* BaAg2BiAs [No. 129]: DFT-HSE06 electronic DOS in a window of about ±0.4 eV centered on the Fermi energy 0.211 states/eV per atom
* ordered FeCoSi0.5Ge0.5 [No. 31]: DFT-r2SCAN net magnetic moment μ 1.21 μB per atom
* Hf4CN3 [No. 12], neutral Hf vacancy (site 4 of 4), cell size N_atoms = 48: vdW-DF3-opt1 electronic DOS in a window of about ±0.4 eV centered on the Fermi energy 0.237 states/eV per atom
* PtSbAs [No. 14], (001)-oriented surface, 12.5 Å thick layer: HISS (remark: doubtful: it includes the strain energy of another functional's geometry) surface formation energy 0.94 J/m^2
* ordered ZnS0.5Se0.5 [No. 6]: DFT-HSE06 calculated maximum gap around the Fermi energy 2.672 eV, calculated E_gap (HOMO-LUMO) 2.672 eV
* HfCoAl2 [No. 63], (001)-oriented surface, 16.5 Å thick layer: DFT-r2SCAN surface formation energy 2.16 J/m^2
* CsCrTe2 [No. 166], neutral Te vacancy, cell size N_atoms = 28: DFT-r2SCAN total magnetic moment per cell 23 Bohr magnetons, maximum local spin moment 3.719 Bohr magnetons
* stannite-type Cu2CdSnSe4, substitutional P on the Se site, site fraction 1/16: DFT-r2SCAN lattice constant a 5.816 Å, c-axis lattice parameter 11.51 Å, average bond length at the dopant site (4 nearest neighbors) 2.361 Å, per-atom volume change ΔV/V_0 -0.965 %
* Ca2SnO4 [No. 55], substitutional Y on the Sn site, site fraction 1/4: DD-RSH-CAM (remark: doubtful: the step to a band edge, which was taken from another method's bands, may not hold here) calculated E_gap (HOMO-LUMO) 1.995 eV
* Fr2AlSb2 [C2/c], neutral Al-on-Sb antisite, 30-atom cell, from the pure elements: PET-MAD-S 1.6 (machine-learned potential) formation energy E_f 1.34 eV
* Y2Rh5P2 [P4/mmm], neutral P vacancy, 36-atom cell, from the pure elements: DFT-HSE06 (remark: doubtful: it includes the strain energy of another functional's geometry) formation energy E_f 4.49 eV
* Ta3Mo [No. 71], (010)-oriented surface, 9.2 Å thick layer: DFT-PBEsol vacuum work function 4.76 eV